First-principles data

aluminium monoxycarbide (space group P-4m2, No. 115), -1% biaxial strain in the (001) plane / DFT-r2SCAN / calculated Eg (direct) 1.645 eV
GeIBr2 (space group C2/m), at 8 GPa / rVV10 / minimum optical phonon frequency ω_min at the Γ point (imaginary modes negative) 44.03 cm⁻¹
LaLuY2O6 (space group Pm), +0.5% uniaxial strain along [100] / DFT-PBEsol / energy difference ΔE with respect to the unstrained lattice 0.130 meV per atom / uniaxial stress (tension positive) 0.606 GPa
ordered Mo0.5W0.5Ge2 (space group Cmmm, No. 65) / PET-OMat-S (machine-learned potential) / average volume per atom 15.4 Å3/atom
AuRuZrSc (space group P4mm, No. 99) / MACE-MPA-0 (machine-learned potential) (remark: without LO-TO splitting) / highest optical phonon frequency at Γ 228 cm⁻¹
Zn3Hg2Se2Te3 (space group R3m, No. 160) / DFT (LDA) / average volume per atom 27.6 Å3/atom
Pt2CsFr3H4 (space group Amm2, No. 38) / HISS / minimum optical phonon frequency ω_min at the Γ point (imaginary modes negative) 22.67 cm⁻¹
Ru3Nb2Ca (space group P4/mmm, No. 123) / DFT-r2SCAN / phonon-limited in-plane resistivity ρab at 300 K 35.66 μΩ-cm / ρc (phonon-limited, 300 K) 23.87 μΩ-cm / EPC constant λ 0.219 / conduction-electron mean free path at 300 K 18.07 nm